{"formula": "YScRhIr", "sg": "#216", "xc": "r2SCAN", "reflectance at a wavelength of 450 nm [%]": 30, "reflectance at a wavelength of 550 nm [%]": 50, "reflectance at a wavelength of 633 nm [%]": 64, "reflectance at a wavelength of 650 nm [%]": 65}
{"formula": "Ba2PtZn3", "sg": "#69", "xc": "r2SCAN", "reflectance at a wavelength of 450 nm [%]": 41, "reflectance at a wavelength of 550 nm [%]": 59, "reflectance at a wavelength of 633 nm [%]": 63, "reflectance at a wavelength of 650 nm [%]": 64}
{"formula": "Y4ZrIr5", "sg": "#123", "xc": "r2SCAN", "reflectance at a wavelength of 450 nm [%]": 33, "reflectance at a wavelength of 550 nm [%]": 49, "reflectance at a wavelength of 633 nm [%]": 58, "reflectance at a wavelength of 650 nm [%]": 60}
{"formula": "CaPd6Pt6", "sg": "Immm", "xc": "r2SCAN", "reflectance at a wavelength of 450 nm [%]": 59, "reflectance at a wavelength of 550 nm [%]": 64, "reflectance at a wavelength of 633 nm [%]": 69, "reflectance at a wavelength of 650 nm [%]": 70}
{"formula": "Y2Rh5AgB2", "sg": "#127", "xc": "r2SCAN", "reflectance at a wavelength of 450 nm [%]": 47, "reflectance at a wavelength of 550 nm [%]": 52, "reflectance at a wavelength of 633 nm [%]": 60, "reflectance at a wavelength of 650 nm [%]": 60}
{"formula": "Ti4GaN2", "sg": "#63", "xc": "r2SCAN", "reflectance at a wavelength of 450 nm [%]": 49, "reflectance at a wavelength of 550 nm [%]": 48, "reflectance at a wavelength of 633 nm [%]": 50, "reflectance at a wavelength of 650 nm [%]": 51}
{"formula": "Cu2ZnGeTe3S", "sg": "#8", "xc": "r²SCAN+rVV10", "reflectance at a wavelength of 450 nm [%]": 33, "reflectance at a wavelength of 550 nm [%]": 30, "reflectance at a wavelength of 633 nm [%]": 29, "reflectance at a wavelength of 650 nm [%]": 29}
{"formula": "CuPd2Se2", "sg": "#72", "xc": "r2SCAN", "reflectance at a wavelength of 450 nm [%]": 42, "reflectance at a wavelength of 550 nm [%]": 45, "reflectance at a wavelength of 633 nm [%]": 53, "reflectance at a wavelength of 650 nm [%]": 54}
{"formula": "AgZn2", "sg": "Cm", "xc": "r2SCAN", "reflectance at a wavelength of 450 nm [%]": 71, "reflectance at a wavelength of 550 nm [%]": 65, "reflectance at a wavelength of 633 nm [%]": 62, "reflectance at a wavelength of 650 nm [%]": 63}
{"formula": "Ca3Ni6SiB2", "sg": "#166", "xc": "r2SCAN", "reflectance at a wavelength of 450 nm [%]": 43, "reflectance at a wavelength of 550 nm [%]": 49, "reflectance at a wavelength of 633 nm [%]": 55, "reflectance at a wavelength of 650 nm [%]": 57}
{"formula": "MnRu3Al2", "sg": "#65", "xc": "r2SCAN", "reflectance at a wavelength of 450 nm [%]": 49, "reflectance at a wavelength of 550 nm [%]": 45, "reflectance at a wavelength of 633 nm [%]": 50, "reflectance at a wavelength of 650 nm [%]": 51}
{"formula": "Sr3Pt2Ge4", "sg": "#12", "xc": "r2SCAN", "reflectance at a wavelength of 450 nm [%]": 43, "reflectance at a wavelength of 550 nm [%]": 46, "reflectance at a wavelength of 633 nm [%]": 41, "reflectance at a wavelength of 650 nm [%]": 41}
{"formula": "RhSnS4", "sg": "#12", "xc": "r²SCAN+rVV10", "reflectance at a wavelength of 450 nm [%]": 39, "reflectance at a wavelength of 550 nm [%]": 31, "reflectance at a wavelength of 633 nm [%]": 25, "reflectance at a wavelength of 650 nm [%]": 23}
{"formula": "CrCo2Ru", "sg": "#123", "xc": "r2SCAN", "reflectance at a wavelength of 450 nm [%]": 65, "reflectance at a wavelength of 550 nm [%]": 67, "reflectance at a wavelength of 633 nm [%]": 65, "reflectance at a wavelength of 650 nm [%]": 64}
{"formula": "HfTi3Ru2", "sg": "P4/mmm", "xc": "r2SCAN", "reflectance at a wavelength of 450 nm [%]": 57, "reflectance at a wavelength of 550 nm [%]": 54, "reflectance at a wavelength of 633 nm [%]": 58, "reflectance at a wavelength of 650 nm [%]": 59}
{"formula": "Mn2IrGa", "sg": "#123", "xc": "r2SCAN", "reflectance at a wavelength of 450 nm [%]": 50, "reflectance at a wavelength of 550 nm [%]": 52, "reflectance at a wavelength of 633 nm [%]": 53, "reflectance at a wavelength of 650 nm [%]": 54}
{"formula": "Nb4MoSb4", "sg": "I4/m", "xc": "r2SCAN", "reflectance at a wavelength of 450 nm [%]": 47, "reflectance at a wavelength of 550 nm [%]": 49, "reflectance at a wavelength of 633 nm [%]": 51, "reflectance at a wavelength of 650 nm [%]": 52}
{"formula": "ScTaFe2", "sg": "#123", "xc": "r2SCAN", "reflectance at a wavelength of 450 nm [%]": 52, "reflectance at a wavelength of 550 nm [%]": 49, "reflectance at a wavelength of 633 nm [%]": 53, "reflectance at a wavelength of 650 nm [%]": 54}
{"formula": "Hf2TiAl", "sg": "#51", "xc": "r2SCAN", "reflectance at a wavelength of 450 nm [%]": 51, "reflectance at a wavelength of 550 nm [%]": 56, "reflectance at a wavelength of 633 nm [%]": 58, "reflectance at a wavelength of 650 nm [%]": 59}
{"formula": "La2Ni3AgAs4", "sg": "#115", "xc": "r2SCAN", "reflectance at a wavelength of 450 nm [%]": 42, "reflectance at a wavelength of 550 nm [%]": 47, "reflectance at a wavelength of 633 nm [%]": 45, "reflectance at a wavelength of 650 nm [%]": 45}
{"formula": "beta-IrSn4", "xc": "r2SCAN", "reflectance at a wavelength of 450 nm [%]": 59, "reflectance at a wavelength of 550 nm [%]": 58, "reflectance at a wavelength of 633 nm [%]": 58, "reflectance at a wavelength of 650 nm [%]": 58}
{"formula": "TaZn2Ga4", "sg": "#139", "xc": "r2SCAN", "reflectance at a wavelength of 450 nm [%]": 49, "reflectance at a wavelength of 550 nm [%]": 46, "reflectance at a wavelength of 633 nm [%]": 39, "reflectance at a wavelength of 650 nm [%]": 42}
{"formula": "Ti2AgN", "sg": "R-3m", "xc": "r2SCAN", "reflectance at a wavelength of 450 nm [%]": 50, "reflectance at a wavelength of 550 nm [%]": 49, "reflectance at a wavelength of 633 nm [%]": 45, "reflectance at a wavelength of 650 nm [%]": 45}
{"formula": "Ca2LaRuC4", "sg": "#12", "xc": "r2SCAN", "reflectance at a wavelength of 450 nm [%]": 41, "reflectance at a wavelength of 550 nm [%]": 40, "reflectance at a wavelength of 633 nm [%]": 36, "reflectance at a wavelength of 650 nm [%]": 35}
{"formula": "Sc4NbRh5", "sg": "#123", "xc": "r2SCAN", "reflectance at a wavelength of 450 nm [%]": 34, "reflectance at a wavelength of 550 nm [%]": 47, "reflectance at a wavelength of 633 nm [%]": 58, "reflectance at a wavelength of 650 nm [%]": 59}
{"formula": "Ba9Pb3N2", "sg": "#164", "xc": "r2SCAN", "reflectance at a wavelength of 450 nm [%]": 43, "reflectance at a wavelength of 550 nm [%]": 47, "reflectance at a wavelength of 633 nm [%]": 46, "reflectance at a wavelength of 650 nm [%]": 44}
{"formula": "Au4Sn", "sg": "#12", "xc": "r2SCAN", "reflectance at a wavelength of 450 nm [%]": 65, "reflectance at a wavelength of 550 nm [%]": 75, "reflectance at a wavelength of 633 nm [%]": 77, "reflectance at a wavelength of 650 nm [%]": 78}
{"formula": "HfV4Mn5", "sg": "#123", "xc": "r2SCAN", "reflectance at a wavelength of 450 nm [%]": 47, "reflectance at a wavelength of 550 nm [%]": 47, "reflectance at a wavelength of 633 nm [%]": 48, "reflectance at a wavelength of 650 nm [%]": 49}
{"formula": "MnCo3", "sg": "#123", "xc": "r2SCAN", "reflectance at a wavelength of 450 nm [%]": 54, "reflectance at a wavelength of 550 nm [%]": 59, "reflectance at a wavelength of 633 nm [%]": 56, "reflectance at a wavelength of 650 nm [%]": 57}
{"formula": "ScRh2Zn", "sg": "P4/mmm", "xc": "r2SCAN", "reflectance at a wavelength of 450 nm [%]": 42, "reflectance at a wavelength of 550 nm [%]": 50, "reflectance at a wavelength of 633 nm [%]": 53, "reflectance at a wavelength of 650 nm [%]": 54}
{"formula": "Sr2MgZn7", "sg": "P-4m2", "xc": "r2SCAN", "reflectance at a wavelength of 450 nm [%]": 54, "reflectance at a wavelength of 550 nm [%]": 73, "reflectance at a wavelength of 633 nm [%]": 76, "reflectance at a wavelength of 650 nm [%]": 77}
{"formula": "NbWMo", "sg": "#107", "xc": "r2SCAN", "reflectance at a wavelength of 450 nm [%]": 58, "reflectance at a wavelength of 550 nm [%]": 55, "reflectance at a wavelength of 633 nm [%]": 58, "reflectance at a wavelength of 650 nm [%]": 59}